Simulation summary

Q: What does r²SCAN give for Ca4N2S in Pnma?
A: The volume is 19 Å³/atom.